Computed values

When TaRuNiCu (space group Pmmm) is calculated with MACE-MPA-0 (machine-learned potential), the shear modulus (Hill average) is 96.00 GPa, the Young's modulus (Hill average) is 254.0 GPa, the Poisson's ratio (Hill average) is 0.323, the longitudinal speed of sound in a polycrystal is 5.435 km/s, the transverse speed of sound in a polycrystal is 2.778 km/s and the elastic Debye temperature is 389.2 K.